According to sX-LDA, a sheet of CaMgSbI has an ionization potential (IP) of 5.6 eV.

According to HSE12, GeIrTi in No. 62 has a mean atomic volume of 15 Å³/atom.

According to r2SCAN meta-GGA, Al4CuNi2Pt in No. 12 has a N(E) within ~0.4 eV of E_F of 0.328 states/eV per atom.

According to DFT (PBEsol), Fe5Mn3 (11-20) in No. 166 (3.6 Å thick) (remark: not the ground state; doubtful) has a work function φ of 4.5 eV.

According to HSE06 hybrid DFT, Ge4Pd2Pt (10-11) in No. 166 (13.5 Å thick) (remark: doubtful: it includes the strain energy of another functional's geometry) has a specific surface energy of 0.8 J/m².

At the r2SCAN meta-GGA level, Bi3SSb2 in No. 12 shows a mean atomic volume of 30 Å³/atom.

At the r2SCAN meta-GGA level, indium at the zinc position (In_Zn) in Ag3La4Zn in No. 123 (site fraction 1/4) shows a lattice parameter a of 3.817 Å, a c-axis length of 15.21 Å, an average bond length at the dopant site (8 nearest neighbors) of 3.359 Å and a per-atom volume change ΔV/V_0 of 0.867 %.

At the HSE06 hybrid DFT level, Bi2CuY (100) in No. 129 (4.5 Å thick) shows a computed bandgap energy of 0.3 eV.

According to WC, the (10-10) surface of RbNiBr3 in P63/mmc (18.8 Å film) (remark: not the ground state) has a largest single-site spin moment (m_max) of 1.376 Bohr magnetons.

According to r2SCAN meta-GGA, aluminum at the nickel position (Al_Ni) in CuAl2-type NiTa2 (site fraction 1/8) has a N(E) within ~0.4 eV of E_F of 0.843 states/eV per atom.

At the r2SCAN meta-GGA level, PuZn2 in No. 227 shows a N(E) within ~0.4 eV of E_F of 1.297 states/eV per atom, a DOS spin polarization near E_F of 53.06 % and a largest single-site spin moment (m_max) of 5.170 Bohr magnetons.

At the HSE06 hybrid DFT level, Ag3Pt5 in No. 38 shows a computed bandgap energy of 0.0 eV.